Computed values

[HSE06] K2BeSiSe4 (Fddd): theoretical bandgap energy = 3.10 eV
[HSE06] γ-palladium(II) chloride: theoretical bandgap energy = 2.09 eV